First-principles data

According to HSE12s, Li2CdSiTe4 (space group I-42m, #121) has an atomic volume of 30.3 Å3/atom.
At the PET-OMAD-S (machine-learned potential) level, CsCl-type CsBr (space group Pm-3m) (-0.8% biaxial strain in the (110) plane) shows an E(ε) − E(0) of 0.480 meV/atom and an average in-plane normal stress (+ tensile, − compressive) of -0.256 GPa.
At the r2SCAN meta-GGA level, Ga2Al3BAs6 (space group Cm, #8) shows a lattice parameter a of 20.32 Å, a b-axis length of 3.908 Å, a lattice parameter c of 6.801 Å, a calculated density of 4.433 g cm⁻³, an average nearest-neighbor distance ⟨dNN⟩ of 2.331 Å and an angle between the a and c axes of the conventional cell of 109.2 degrees.
At the RS-DDH level, C26H16Se2 (space group P2/c, #13) shows a computed energy band gap of 3.92 eV.